Calculated properties

USn in P63/mmc by HSE06 -> volume 29.6 Å³/atom
VFeIrNi in Pmmm, ε_biax = +0.5% in the (001) plane by MACE-MPA-0 (machine-learned potential) -> volume 12.5 Å³/atom
V3CdN2 in P63/mmc by r²SCAN -> volume 11.4 Å³/atom
Hf3Pt2NiAl3 in P-62m by r²SCAN -> volume 16.8 Å³/atom
Ni2AsI in R3m, pressure: 0.5 GPa by rev-vdW-DF2 -> volume 19.8 Å³/atom
Al2SSeTe in P1, P1 ordered phase, 62% dissimilar pairs by r²SCAN -> volume 26.7 Å³/atom
HfZrTi2S4Se4 in C2/m, pressure: 2 GPa by SCAN+rVV10 -> volume 21.2 Å³/atom
Ga4Al2AsSb5 in C2, +1% biaxial strain in the (001) plane by PBEsol -> volume 28.0 Å³/atom